[HSE12s+SOC] Ti4AuN3 (titanium gold nitride) [P6_3/mmc]: DOS near EF (about ±0.4 eV) = 0.314 states/eV per atom
[DFT (LDA)] ordered PtS0.2Se1.8 [P3m1]: DOS near EF (about ±0.4 eV) = 0.258 states/eV per atom
[hybrid DFT (HSE06)] YI3, neutral I vacancy (2-fold site) in a sheet, 32-atom cell (remark: doubtful): ionization potential = 4.47 eV
[r2SCAN+D3(BJ)] In7NP3As3 [Imm2], Si substituting for In (site 7 of 7), 1 in 14 (remark: doubtful: it includes the strain energy of another functional's geometry): substitution energy E_sub = 0.97 eV
[DFT (r2SCAN)] RbK4CuSb2 (rubidium potassium copper antimonide) [R-3m], (11-20) slab, 11.8 Å thick film: ionization potential = 2.54 eV
[OFR2] Ta-Nb-W compound Ta2NbW4 [Cm]: DOS near EF (about ±0.4 eV) = 0.669 states/eV per atom
[vdW-DF-C09] TaVMo2O11 (tantalum vanadium molybdenum oxide) [R3m], isolated sheet, thickness 1 layer: cleavage energy Ecl = 0.71 J/m2
[hybrid DFT (HSE06)] Sr-Ag-Bi compound Sr2AgBi [Fm-3m], (110) slab, 8.4 Å thick film (remark: doubtful: it includes the strain energy of another functional's geometry): surface energy per unit area = 0.52 J/m2
[DFT (r2SCAN)] Fe5As (iron arsenide) [Cmmm], (010) slab, 17.8 Å thick film (remark: doubtful): work function φ = 4.71 eV
[DFT (r2SCAN)] TiTa2Ge6 [C222], (001) surface, 6.7 Å film: work function φ = 4.38 eV
[AM05] La4Te2SeS [P2/m]: DOS near EF (about ±0.4 eV) = 0.525 states/eV per atom
[PET-OMat-S (machine-learned potential)] PuS [Fm-3m], N substituting for S, 1 in 16: substitution energy E_sub = 1.55 eV